tetragonal Al₂Ge₂Sr [I4/mmm]; r²SCAN; crystal density 4.26 g/cm³; cohesive energy per atom 3.76 eV per atom; DOS at EF 0.119 per eV per atom
cubic KO₆RbU₂ [Fm3̄m]; HSE; calculated electronic band gap 3.75 eV
HfIr5Ga2 [P4/mmm]; r²SCAN; G 140 GPa; elastic modulus (E) 359 GPa
(110) tetragonal Mg₂O₃Zn surface [I4/mmm]; r²SCAN; surface energy γ 0.99 J/m^2
CaCoSc2SbI4 [R3m], species: O2; r2SCAN+rVV10; −ΔE_rxn for O₂ uptake 11.86 eV per molecule; gravimetric O₂ uptake in the first step 1.0 %
monoclinic MoSe₃₂Sn₃₁ [Cm]; r2SCAN+rVV10; largest local moment 2.49 μB; saturation magnetic polarisation Js 0.00 T; magnetic energy difference ΔE = E_other − EFM (lowest-energy other order) -2 meV per magnetic atom
tetragonal Cu₂NiZn₂ [I4/mmm]; r²SCAN; formation energy -0.14 eV per atom
(011) orthorhombic N₈Sc₄Ti₃W surface [Pmmn]; r²SCAN; surface energy γ 2.23 J/m^2
PKU-5 (Al4B6O15); r2SCAN+rVV10; V/N 9.7 Å³/atom
Cr7C5 [C2/m]; r²SCAN; B0 224 GPa
orthorhombic B₄Si₂Ta₂Ti [Immm]; r²SCAN; G 220 GPa; elastic modulus (E) 510 GPa
Hf2SbSe6 [P-31m]; r2SCAN+rVV10; magnetic moment 0.00 μB per atom
rhombohedral potassium bismuthate [R3̄]; HSE; calculated minimum direct energy gap 2.88 eV; calculated band-gap energy (incl. SOC) 2.80 eV; crystal density 5.77 g/cm³; E_compound − E_competing phases -41 meV atom⁻¹ [expt.: KBiO3 (phase not stated): band gap 2.04 eV]
trigonal O₆RbScZr₂ [P3̄1m]; r²SCAN; magnetic moment 0.00 μB per atom
orthorhombic Ga₂TiZn [Pmma]; r²SCAN; magnetic moment 0.00 μB per atom
orthorhombic thorium ditelluride [Pnma]; r2SCAN+D4; E_f(V_Te) at the surface 1.98 eV